Crystal; Space group; Case; Method; Remark; Result
alpha-quartz germanium dioxide; -; V_O-V_O complex, charge -1, spin 1/2, about C2 symmetry, nucleus: O with 2 Ge at 1.73 to 1.75 Å, 6.28 Å from the atom with the most spin, mean of 2 alike; r2SCAN on HSE06 geometries; in a test radical the isotropic part was over 25% off the all-electron value; "isotropic ¹⁷O hyperfine coupling a -6.45 MHz; axial ¹⁷O hyperfine coupling b (A∥ = a + 2b) -0.57 MHz"
monoclinic hafnium oxide; P2₁/c; Cd_Hf defect, total spin moment of 1 μB in the -1 charge state and 0 μB in the -2 charge state; hybrid DFT (HSE06); one charge is never the lowest (negative U); "mass-weighted displacement ΔQ between the charge states (-1/-2) 3.14 amu^½ Å; largest displacement of an atom between the charge states (-1/-2) 0.21 Å"
aqueous-phase complex formation step [MoF₂(H₂O)₄]⁺ + F⁻ ⇄ [MoF₃(H₂O)₃] + H₂O; -; -; PBE0-D3(BJ)/SMD//B3LYP-D4 with 12 explicit outer waters; "the same calculation in ωB97M-V/SMD missed its lab check; the method's mean absolute error on like measurements is 2.2 log units"; log10 of the binding constant at 25 °C 3.3
the second transition state in the aqueous oxidation of the Si-H bond of Si(SiH3)(OH)2-H (a cluster model of silicon) by HO2⁻; -; "3 further explicit waters, etchant at 1 mol/L, multistep oxidation; at this point: H-O forms, Si-H breaks, O-O breaks and H transfer"; ωB97M-V/SMD//B3LYP-D4; -; "Si-H Wiberg bond order (bond to the leaving group) 0.53; intrinsic atomic orbital charge on the central Si 1.34 e; intrinsic atomic orbital charge on the leaving H -0.21 e"
one N atom replacing one Al atom 2.8 Å under the Al-terminated (100) face of RuAl; -; structural relaxation displaces nitrogen from the site; rev-vdW-DF2; this method missed its lab check on pure metals; "substitution energy (N taken from gaseous NH3 minus 3/2 H2, Al returned to solid Al) 4.22 eV; segregation energy (from the like site 5.8 Å deep, negative if this site is favored) -0.32 eV"
layered hexagonal (held flat) AlN with In on 8.33% of the cation sites; -; clamped to the wurtzite phase's (0001) plane at +3% biaxial strain, one quasi-random Al44In4N48 cell; HSE06 on r2SCAN+rVV10 geometries; not checked against measurements; energy relative to the wurtzite film 257.9 meV per formula unit
gaseous CoHF2; -; name: difluorohydridocobalt; binary-encounter-Bethe (BEB) theory on Hartree-Fock orbitals with an ωB97M-V threshold; "not checked against measurements; Hartree-Fock's electronic state may differ from DFT's"; "electron-impact ionization rate coefficient (Maxwellian electrons, kT = 2 eV) 1.7e-17 m³/s; electron-impact ionization rate coefficient (Maxwellian electrons, kT = 3 eV) 2.4e-16 m³/s; electron-impact ionization rate coefficient (Maxwellian electrons, kT = 5 eV) 2.6e-15 m³/s; electron-impact ionization rate coefficient (Maxwellian electrons, kT = 10 eV) 2.1e-14 m³/s"
NiAs-type RhBi; P63/mmc; r2SCAN structure; r2SCAN + Boltzmann transport with a constant mean free path; "not checked against measurements; the lattice has imaginary phonons at 295 K in one or more functionals"; "transverse orbital magnetoresistance Δρ/ρ (averaged over three axes, with field times mean free path at 100 T nm) 1.1 %; transverse orbital magnetoresistance Δρ/ρ (averaged over three axes, with field times mean free path at 1000 T nm) 26 %; longitudinal orbital magnetoresistance Δρ/ρ (averaged over three axes, with field times mean free path at 100 T nm) 0.85 %; longitudinal orbital magnetoresistance Δρ/ρ (averaged over three axes, with field times mean free path at 1000 T nm) 13 %"
Al (aluminum); Fm3̄m; close-packed step with a triangular microfacet (type B) between (111) terraces, one atomic layer in height, derived from (221) without reconstruction, steps separated by terraces of width 8.2 Å; r2SCAN+rVV10 on rescaled PBEsol geometries; this method missed its lab check; "step formation energy per period 274 meV; step formation energy per length 97.3 meV/Å"
the aqueous conversion of [CoF3(OH)(H2O)2]⁻ (octahedral, singlet) to [CoF3(OH)(H2O)]⁻ (trigonal bipyramidal, quintet); -; balanced by liquid water; LC-ωPBE-D3(BJ)/SMD//B3LYP-D4 with no outer waters; "not checked against measurements; a species may have a lower form"; standard Gibbs energy change at 25 °C -36.6 kJ/mol
cyclo[CH₂CH₂CH₂CHCH]_ads → cyclo[CH₂CH₂CHCHCH]_ads + H_ads at the Al/Co-terminated CoAl(110) surface; -; -; rev-vdW-DF2; this method missed its lab check; "activation barrier from the adsorbed reactant 0.48 eV; energy of the transition state relative to the gas-phase reactant -0.90 eV"
the aqueous reaction Br2 + Ga(OH)2(AsH2)(H2O) → AsH2Br + GaBr(OH)2(H2O); -; undissociated molecules at 1 mol/L in pure water, no explicit solvent; PBE0-D3(BJ)/SMD//B3LYP-D4; checked against only a few measurements; Gibbs energy of reaction at 25 °C -214.9 kJ/mol
amorphous SiO₂ surface with an OH density of 4.1 nm⁻²; -; "reaction [C6H4N3]* + HfCp(NMe2)3 → NMe2* + [C6H4N3]Hf(C5H5)(NMe2)2 (HfCp(NMe2)3 = (cyclopentadienyl)tris(dimethylamido)hafnium) at a full inhibitor layer of benzotriazole (bound by benzotriazole + OH* → C6H4N3* + H2O; 2.1 per nm²), less one molecule per cell,, 1.45 nm² surface unit cell, gas-phase pressure of 10 Pa"; transition-state theory on HSE06-D3(BJ)//r2SCAN+rVV10; "not checked against measurements; an unconfirmed saddle; one patch of a glass that a learned potential made; the reference layer relaxed to a lower form; the slab has a lower form; with estimated vibrations"; "log10 of the net rate per site in s⁻¹, ignoring competing reactions (150 °C) -5.4; log10 of the net rate per site in s⁻¹, ignoring competing reactions (250 °C) -5.3; log10 of the net rate per site in s⁻¹, ignoring competing reactions (350 °C) -5.3"
bare Mo(110); -; "reaction MoO2Cl2 → MoOCl2* + O* at a full inhibitor layer of HCOOH (bound by HCOOH → CHO2* + ½ H2; 7.2 per nm²), 1.54 nm² cell"; rev-vdW-DF2//r2SCAN+rVV10; not checked against measurements; reaction energy (from the separated reactants to the adsorbed products) -0.36 eV
amorphous InGaZnO4 of low density (5.24 g/cm³); -; "O atom (bonded to 2 In and 1 Ga; 3.74 Å from the defect) at an O vacancy (charge +2; the missing O was bonded to 2 Ga and 1 Zn; nearest metals Zn at 1.7 Å, Ga at 2.6 Å, Ga at 2.8 Å, Ga at 3.6 Å and Ga at 3.7 Å)"; HSE06 on r2SCAN geometries; "such values missed their lab check; a learned potential made the glass; includes a lasting rearrangement of the glass"; quadrupole coupling C_Q of ¹⁷O 5.47 MHz
bare Cu(111) slab; -; "C atom (bonded to 3 H and N; one of 2 alike) of intact adsorbed 1,3-dimethylimidazol-2-ylidene, coverage = 1.14/nm2"; PBEsol ΔSCF on r2SCAN+rVV10 geometries; "its lab check passed, but had no case like this; the hole is probably overscreened in this small cell"; core-level C 1s binding energy (from the Fermi level, calibrated to one measured line) 286.13 eV
the aqueous oxidation of the Si-Si bond of SiH3-SiH3 (a cluster model of silicon) by HO2⁻; -; 3 further explicit waters, etchant at 1 mol/L, multistep oxidation; DLPNO-CCSD(T)/CBS//B3LYP-D4 plus ωB97M-V/SMD solvation; this method missed its lab check; "Gibbs energy of the reactant complex relative to the separated reactants (25 °C) 31.1 kJ/mol; Gibbs energy of the first transition state relative to the separated reactants (Si-O forms, 25 °C) 36.1 kJ/mol; Gibbs energy of the intermediate relative to the separated reactants (with the bond whole, 25 °C) 24.0 kJ/mol; Gibbs energy of the second transition state relative to the separated reactants (Si-O forms, Si-Si breaks and O-O breaks, 25 °C) 43.7 kJ/mol; Gibbs energy of the product complex relative to the separated reactants (25 °C) -514.4 kJ/mol"
H interstitial in an amorphous Ga-Zn mixed oxide (Ga:Zn = 5:1 by moles of metal); -; EF at CBM, ½H₂ as reference state, 174-atom structure no. 5; DD-PBE0; "a learned potential made the glass; the activation energy is too high, to judge by measurements"; lowest formation energy plus long-range migration barrier (charge +1) 1.55 eV
solid C2H4Cl6Ge2 (SMILES [Cl][Ge]([Cl])([Cl])[CH2][CH2][Ge]([Cl])([Cl])[Cl]); -; hypothetical P21/c molecular crystal with 2 formula units in the primitive cell, packing taken from the Si analog; rev-vdW-DF2; "this method missed its lab check on differences between like compounds; melting and decomposition are ignored; this functional's sublimation energies depend on the pseudopotentials"; "log10 of the vapor pressure in Pa (0 °C) -0.8; log10 of the vapor pressure in Pa (25 °C) 0.6; log10 of the vapor pressure in Pa (50 °C) 1.8; log10 of the vapor pressure in Pa (100 °C) 3.6; sublimation temperature at a vapor pressure of 1 Torr 332 K"
decomposition of surface-bound PF₂O to surface-bound PFO and fluorine adatom on Rh(211); -; -; harmonic transition-state theory on RPBE//rev-vdW-DF2; -; "log10 of the forward rate constant in s⁻¹ (200 °C) 3.2; log10 of the forward rate constant in s⁻¹ (300 °C) 4.9; log10 of the forward rate constant in s⁻¹ (400 °C) 6.1; log10 of the backward rate constant in s⁻¹ (300 °C, per site at unit coverages) 4.1"
SiCl₂I₂* → SiClI₂* + Cl* step on ruthenium/silicon-terminated CsCl-type RuSi(110); -; -; RPBE//rev-vdW-DF2; not checked against measurements; reaction energy (each species adsorbed separately) -0.91 eV
otherwise clean GaAs(001)-c(4×4)α; -; reaction H* + H* → H2(g) (recombinative desorption) at the two atoms of one dimer (Ga-H and As-H), the block's central dimer, A_cell = 1.28 nm²; RPBE//r2SCAN+rVV10; "r2SCAN+rVV10 missed its lab check on barriers; the surface rearranged as it relaxed"; "activation barrier 1.20 eV; reverse barrier (from the adsorbed products) 1.42 eV"
zirconium tin carbide MAX phase; -; r2SCAN-optimized geometry; DFT (PBEsol); -; mean Fermi velocity 6.66 ×10⁵ m/s
the reaction cyclo[CCHCHCHCH]* → cyclo[CCCHCHCH]* + H* on Al-terminated Al3Ti(110); -; -; r2SCAN+rVV10//rev-vdW-DF2; not checked against measurements; reaction energy (each species adsorbed separately) -0.17 eV